| compound | symmetry | system | functional | remark | result |
|---|---|---|---|---|---|
| C3Si | P-4m2 | -1% biaxial strain in the (001) plane | Tersoff (force field) | - | energy relative to the unstrained cell 24.45 meV/atom; mean in-plane stress, positive in tension -40.12 GPa |
| P | - | 2D form, uniaxial strain of +1.6% parallel to the shortest primitive vector | RPBE | without LO-TO splitting | highest zone-center phonon 446 cm⁻¹ |
| La2AgCuAs4 | P-4m2 | - | DFT-PBE | - | density 7.073 g/cm³; mean distance to the nearest neighbour 2.816 Å; lattice constant a 4.074 Å; lattice constant c 10.60 Å; mean distance from the As site to its first shell of neighbours 2.919 Å |
| WMo2ReS8 | Pmm2, no. 25 | - | PBE+D3(BJ) | - | lattice constant a 3.137 Å; lattice constant b 12.07 Å; lattice constant c 5.456 Å; density 6.580 g/cm³; mean distance to the nearest neighbour 2.394 Å; shortest distance from S to its first shell of neighbours 2.371 Å |
| PbSnCl4 | C2/m, no. 12 | - | GLLB-SC | doubtful | hole mass (harmonic mean over directions) 4.039 m_e |
| InAlSb2 | P3m1, no. 156 | [11-20]–[0001] shear strain: +1.8% | PET-OMat-S (machine-learned potential) | - | energy relative to the unstrained cell 0.615 meV/atom; shear stress 0.327 GPa |
| α-SnS | - | (100)-plane biaxial strain: +2.4% | DFT (LDA) | without LO-TO splitting | highest zone-center phonon 283 cm⁻¹ |
| Ru3Ni2 | P-3m1, no. 164 | - | DFT-PBEsol | - | density of states within about 0.2 eV of the Fermi level 1.292 states/eV per atom |